Computed values

1. Mn4B2S6O25 in P-3, No. 147: hybrid DFT (HSE06) electronic permittivity 2.59, refractive index 1.61, birefringence 0.002, reflectance below the gap 0.055, electronic polarisability 36.9 Å³ per formula unit
2. Sr2SnS3F2 in Pnma, No. 62: DFT (r2SCAN) electronic permittivity 4.19, ionic permittivity 6.10, refractive index 2.05, birefringence 0.086, reflectance below the gap 0.118, electronic polarisability 20.7 Å³ per formula unit